According to GGA-PBE, Tc<sub>2</sub>FeAl (Fm-3m) has a largest local moment of 2.25 μ_B, a magnetic polarization J of 0.00 T, an abs(P(E<sub>F</sub>)) of 0.0 % and a lowest energy among non-FM spin configurations, referenced to FM of -17 meV per magnetic atom.

At the r²SCAN level, MnNb<sub>4</sub>N<sub>5</sub> (R3m) shows a largest local moment of 3.43 μ_B, a magnetic polarization J of 0.00 T and an abs(P(E<sub>F</sub>)) of 0.0 %.

According to r²SCAN, LiMn<sub>3</sub>O<sub>4</sub> (Immm) has a largest local moment of 3.86 μ_B, a magnetic polarization J of 0.00 T, an abs(P(E<sub>F</sub>)) of 0.0 % and a lowest energy among non-FM spin configurations, referenced to FM of -81 meV per magnetic atom.

According to r²SCAN, KAg<sub>2</sub>F<sub>6</sub> (Aea2) has a largest local moment of 0.40 μ_B, a magnetic polarization J of 0.00 T and a lowest energy among non-FM spin configurations, referenced to FM of -41 meV per magnetic atom.

According to r²SCAN, NaMnH3 (R-3m) has a largest local moment of 3.37 μ_B, a magnetic polarization J of 0.00 T, an abs(P(E<sub>F</sub>)) of 0.0 % and a lowest energy among non-FM spin configurations, referenced to FM of -20 meV per magnetic atom.

At the GGA-PBE level, Mn<sub>2</sub>NiPd (I4/mmm) shows a largest local moment of 3.48 μ_B, a magnetic polarization J of 0.00 T, an abs(P(E<sub>F</sub>)) of 0.0 % and a lowest energy among non-FM spin configurations, referenced to FM of -297 meV per magnetic atom.

At the r²SCAN level, WFeAl<sub>4</sub> (F222) shows a largest local moment of 2.36 μ_B, a magnetic polarization J of 0.27 T, an abs(P(E<sub>F</sub>)) of 94 % and a lowest energy among non-FM spin configurations, referenced to FM of 130.9 meV per magnetic atom.

According to r²SCAN+U+rVV10, LiVCl<sub>3</sub> (P6<sub>3</sub>/mmc) has a largest local moment of 2.47 μ_B, a magnetic polarization J of 0.00 T and a lowest energy among non-FM spin configurations, referenced to FM of -79 meV per magnetic atom.

At the r²SCAN level, La4Mn3O12 (P-1) shows a largest local moment of 2.47 μ_B, a magnetic polarization J of 0.00 T and a lowest energy among non-FM spin configurations, referenced to FM of -17 meV per magnetic atom.

According to r²SCAN, Rb3Ag3F13 (C2/m) has a largest local moment of 0.34 μ_B, a magnetic polarization J of 0.00 T and a lowest energy among non-FM spin configurations, referenced to FM of -3 meV per magnetic atom.

At the r²SCAN level, Rb4NiO3 (Cc) shows a largest local moment of 1.40 μ_B, a magnetic polarization J of 0.13 T and a lowest energy among non-FM spin configurations, referenced to FM of 0.0 meV per magnetic atom.

At the r²SCAN+U level, triclinic NaCo5O6 (P1) shows a largest local moment of 2.76 μ_B, a magnetic polarization J of 0.16 T and a lowest energy among non-FM spin configurations, referenced to FM of -85 meV per magnetic atom.

At the r²SCAN level, BaPr<sub>2</sub>MnS<sub>5</sub> (I4/mcm) (remark: 4f moments left out) shows a largest local moment of 3.99 μ_B, a magnetic polarization J of 0.00 T and a lowest energy among non-FM spin configurations, referenced to FM of -30 meV per magnetic atom.

According to r²SCAN, ThCuSn (P6<sub>3</sub>/mmc) (remark: the magnetic order is undecided) has a largest local moment of 0.13 μ_B, a magnetic polarization J of 0.06 T, an abs(P(E<sub>F</sub>)) of 49 % and a lowest energy among non-FM spin configurations, referenced to FM of 4 meV per magnetic atom.

According to r²SCAN, Cr3O5 (C2/c) has a largest local moment of 2.22 μ_B, a magnetic polarization J of 1.19 T, an abs(P(E<sub>F</sub>)) of 100 % and a lowest energy among non-FM spin configurations, referenced to FM of 5 meV per magnetic atom.

At the GGA-PBE level, LiMn<sub>6</sub>Ge<sub>6</sub> (P6/mmm) shows a largest local moment of 2.14 μ_B, a magnetic polarization J of 0.80 T, an abs(P(E<sub>F</sub>)) of 29 % and a lowest energy among non-FM spin configurations, referenced to FM of 25 meV per magnetic atom.

According to GGA-PBE, GdCoO<sub>2</sub> (R-3m) has a largest local moment of 6.78 μ_B, a magnetic polarization J of 0.00 T and a lowest energy among non-FM spin configurations, referenced to FM of -12 meV per magnetic atom.

At the GGA-PBE level, LiVI<sub>3</sub> (R3c) shows a largest local moment of 2.64 μ_B, a magnetic polarization J of 0.23 T and a lowest energy among non-FM spin configurations, referenced to FM of 9 meV per magnetic atom.

At the PBE+U level, Mg<sub>3</sub>CoO<sub>4</sub> (Pm-3m) shows a largest local moment of 2.51 μ_B, a magnetic polarization J of 0.00 T and a lowest energy among non-FM spin configurations, referenced to FM of -107 meV per magnetic atom.

At the r²SCAN+U level, LiV<sub>2</sub>O<sub>5</sub> (P4/nmm) shows a largest local moment of 0.64 μ_B, a magnetic polarization J of 0.00 T and a lowest energy among non-FM spin configurations, referenced to FM of -19 meV per magnetic atom.

According to GGA-PBE, CaGdBi (P63/mmc) has a largest local moment of 7.36 μ_B, a magnetic polarization J of 0.00 T, an abs(P(E<sub>F</sub>)) of 0.0 % and a lowest energy among non-FM spin configurations, referenced to FM of -16 meV per magnetic atom.

According to r²SCAN+rVV10, LiMnP (Imma) has a largest local moment of 3.84 μ_B, a magnetic polarization J of 0.00 T and a lowest energy among non-FM spin configurations, referenced to FM of -466 meV per magnetic atom.

According to r²SCAN+U, CoFe3O6 (R3) has a largest local moment of 3.89 μ_B, a magnetic polarization J of 0.60 T and a lowest energy among non-FM spin configurations, referenced to FM of -167 meV per magnetic atom.

At the r²SCAN level, GdRuB<sub>2</sub> (Pnma) shows a largest local moment of 6.98 μ_B, a magnetic polarization J of 1.53 T, an abs(P(E<sub>F</sub>)) of 15 % and a lowest energy among non-FM spin configurations, referenced to FM of 17 meV per magnetic atom.